{"formula": "hydroxylated monoclinic ZrO₂(1̄11) with 4.5 bridging OH/nm²", "case": "reaction O-H* + O-HfCl3* → (O)2HfCl2* + HCl (later ligand exchange; following O-H* + HfCl4 → O-HfCl3* + HCl; the grafted Hf is bonded to two O and one OH of the surface), 1.33 nm² cell", "xc": "RPBE//r2SCAN+rVV10", "remark": "not checked against measurements", "reaction energy to the separated products [eV]": 1.65, "reaction energy including product desorption, at the best site found [eV]": 0.91, "surface reaction energy excluding product desorption [eV]": 1.37, "desorption energy of the gaseous product [eV]": 0.28}
{"formula": "Si(CH₃)₂(OH)* dissociation into Si(CH₃)₂* and OH* on Ru(0001)", "xc": "r2SCAN+rVV10//rev-vdW-DF2", "remark": "not checked against measurements", "energy change of the surface reaction, each species adsorbed on its own [eV]": 0.34}
{"formula": "reaction Me-amd* → CH3CNCH3* + CH3N* on Al/Sc-terminated Al3Sc(111)", "case": "Me-amd: N,N'-dimethylacetamidinate", "xc": "rev-vdW-DF2", "remark": "not checked against measurements", "energy change of the surface reaction, each species adsorbed on its own [eV]": -0.94}
{"formula": "Si(110), with one H on each top Si atom", "case": "etch step (*Si)(*SiH)2SiH + F2(g) → (*SiH)2SiHF + *SiF (F2 breaking the Si-Si back bond), 1.25 nm² cell", "xc": "r2SCAN+rVV10", "remark": "not checked against measurements", "relative energy of the product (separated reactants = 0) [eV]": -7.20}
{"formula": "the reaction Ti(C6H6)* → Ti(cyclo[CCHCHCHCHCH])* + H* on Si-terminated C49-TiSi2(021) (axes a < c < b)", "xc": "r2SCAN+rVV10//rev-vdW-DF2", "remark": "this method puts whole depositions too far uphill", "energy change of the surface reaction, each species adsorbed on its own [eV]": 0.36}
{"formula": "a-HfO₂ slab with 6.7 surface OH per nm²", "case": "reaction O-H* + Ta(NMe2)5 → O-Ta(NMe2)4* + HNMe2 (Ta(NMe2)5 = pentakis(dimethylamido)tantalum), 1.19 nm² cell", "xc": "optB88-vdW//r2SCAN+rVV10", "remark": "not checked against measurements; one patch of a glass that a learned potential made", "final-state energy with products adsorbed, relative to reactants at infinite separation [eV]": -1.63, "net reaction energy with reactants and products at infinite separation [eV]": -0.83, "energy of the separated products relative to the separated reactants, with surface annealing [eV]": -1.47, "desorption energy of the gaseous by-product [eV]": 0.81}
{"formula": "bond scission of adsorbed Ta(CH₃)Cl₂ that gives TaCl₂* and CH₃* on the Al-terminated (110) surface of Al₃Ta", "xc": "rev-vdW-DF2", "remark": "this method puts whole depositions too far uphill", "energy change of the surface reaction, each species adsorbed on its own [eV]": 0.19}
{"formula": "MoO* → Mo* + O* on Si-terminated tetragonal MoSi₂(112)", "xc": "rev-vdW-DF2", "remark": "this method puts whole depositions too far uphill", "energy change of the surface reaction, each species adsorbed on its own [eV]": 0.44}
{"formula": "bond scission in COH* to give OH* and C* on the RhSi(011) slab terminated by Si atoms (structure type MnP, bulk cell with b < a < c)", "xc": "rev-vdW-DF2", "remark": "not checked against measurements", "energy change of the surface reaction, each species adsorbed on its own [eV]": -0.88}
{"formula": "surface reaction CH₃CN(ads) + O(ads) → CH₂CN(ads) + OH(ads) on W(110)", "xc": "RPBE//rev-vdW-DF2", "remark": "not checked against measurements", "energy change of the surface reaction, each species adsorbed on its own [eV]": 1.70}
{"formula": "C–H bond cleavage in EtCpH* to give (EtCp)* and H* over Ir(211)", "case": "EtCpH: 1-ethylcyclopentadiene", "xc": "rev-vdW-DF2", "remark": "not checked against measurements", "energy change of the surface reaction, each species adsorbed on its own [eV]": -0.32}
{"formula": "surface reaction CH₂CHC(O)CHCHCCH(ads) + O(ads) → CHCHC(O)CHCHCCH(ads) + OH(ads) on Mo(110)", "xc": "optB88-vdW//rev-vdW-DF2", "remark": "not checked against measurements", "energy change of the surface reaction, each species adsorbed on its own [eV]": 0.55}
{"formula": "Cu(111) (clean surface)", "case": "reaction Hf(NEtMe)4 → Hf(NEtMe)3* + NEtMe* (Hf(NEtMe)4 = tetrakis(ethylmethylamido)hafnium) at a full inhibitor layer of acetylacetone (enol) (bound by Hacac → C5H7O2* + ½ H2; 2.7 per nm²), less one molecule per cell,, 1.48 nm² cell", "xc": "optB88-vdW//r2SCAN+rVV10", "remark": "not checked against measurements; the inhibitors move aside, over an unknown barrier", "final-state energy with products adsorbed, relative to reactants at infinite separation [eV]": 0.29}
{"formula": "otherwise unpassivated Ge(001)-(2×1)", "case": "reaction BCl2* → BCl* + Cl* (decomposition of an adsorbed fragment; the group's Cl moves to a surface Ge atom that is two bonds from its site, and its B atom bonds to a surface Ge atom that is two bonds from its site) at the two atoms of one dimer (Ge-BCl2 and Ge-Cl), 2.56 nm² cell", "xc": "r2SCAN+rVV10", "remark": "not checked against measurements", "E_rxn [eV]": 0.64, "best-site reaction energy to the product, among the sites sampled [eV]": 0.31}
{"formula": "the reaction CH3I* → CH3* + I* on N-terminated ε-TaN(10-11)", "xc": "r2SCAN+rVV10//rev-vdW-DF2", "remark": "not checked against measurements", "energy change of the surface reaction, each species adsorbed on its own [eV]": -2.38}
{"formula": "bare Si0.5Ge0.5(100), with buckled dimers (p(2×2))", "case": "etch step (*Ge)2(*SiBr)GeBr → (*Ge)2GeBr2 + *Si (Br moving from its neighbour; once the site has reacted with 1 Br2), 1.22 nm² cell", "xc": "RPBE//r2SCAN+rVV10", "remark": "not checked against measurements; one random arrangement of the alloy; other bonds change too", "reaction energy (to the product, at the best site found) [eV]": 2.41}